{"compound": "AuPtSr2", "space_group": "Amm2, orthorhombic", "method": "r2SCAN meta-GGA", "distance between the nearest platinum and gold atoms [angstrom]": 2.86, "distance between the nearest strontium and platinum atoms [angstrom]": 3.21, "distance between the nearest strontium and gold atoms [angstrom]": 3.22}
{"compound": "LiRhS2O8", "space_group": "C2/m, monoclinic", "method": "r2SCAN shifted to the HSE06 gap", "refractive index at 589 nm at 37° to the c axis": 1.85, "index of refraction at 39° to the a-axis for a wavelength of 589 nm": 1.90, "RI at 589 nm (along b)": 1.90}